Compound; System; Theory; Remark; Result
the gas-phase reaction CuCl(PMe3) → CuCl + PMe3; -; ωB97M-V//PBE0-D3(BJ); "this method missed its lab check; unsure, as CCSD(T) disagrees"; "bond dissociation enthalpy (BDE) at 298 K 208.4 kJ/mol; ΔG_rxn at 298 K and 1 bar 164 kJ/mol; ΔG_rxn at 500 K and 1 bar 132 kJ/mol; ΔG_rxn at 700 K and 1 bar 101 kJ/mol"
amorphous In-Zn mixed oxide with a molar In-to-Zn ratio of 1:5; "In atom (neighbours O at 2.08, 2.17, 2.18, 2.23, 2.26 and 2.31 Å; nearest metal Zn at 2.85 Å; 4.32 Å from the defect) at an O vacancy (charge +1; the missing O was bonded to 2 In and 2 Zn; nearest metals Zn at 2.0 Å, In at 2.3 Å, Zn at 2.5 Å, In at 2.9 Å and Zn at 3.3 Å)"; r2SCAN; "not checked against measurements; a learned potential made the glass; it may ionize in a larger cell; this method's Ga and In couplings were 30 to 70% too small in two measured radicals; the isotropic part lacks core polarization; this form is never the stable one in HSE06"; "isotropic hyperfine interaction with the indium-115 nucleus 197 MHz; weakest principal hyperfine coupling to the indium-115 nucleus 196 MHz; second-strongest principal hyperfine coupling to the indium-115 nucleus 196 MHz; largest-magnitude principal value of the ¹¹⁵In hyperfine tensor 200 MHz"
bare CoSi2(111), ending in a Si-Co-Si trilayer; "F atom (in F5W; bonded to W, and to Si of the surface; one of 2 alike) of reacted WF6 (split into F5W (on Co and Si) and F (on Si)), coverage 0.91 per nm²"; PBEsol ΔSCF on r²SCAN+rVV10 geometries; "its lab check passed, but had no case like this; other products may be lower"; F 1s core-level binding energy (CLBE, Fermi-level reference, aligned to one measured peak) 685.48 eV
Si0.5Ge0.5(100) fully covered by OH–Si–Ge–H dimers, with the adsorbates on alternating sides of the row; etch step (*Ge)(*GeH)(*Si)Si(OH) + HF(g) → (*Ge)(*Si)SiF(OH) + *GeH2 (HF breaking the Si-Ge dimer bond), Si site, nearest neighbors before the step: O 1.66 Å, Si 2.36 Å, Ge 2.40 Å, Ge 2.46 Å, bond broken: 2.46 Å, cell area: 1.22 nm²; r²SCAN+rVV10; "its k-points omit Γ, so the gap may be too wide; one random arrangement of the alloy"; "vacuum-aligned HOMO level of the starting slab -4.72 eV; position of the slab's lowest empty level prior to reaction, with the vacuum level set to zero -3.24 eV"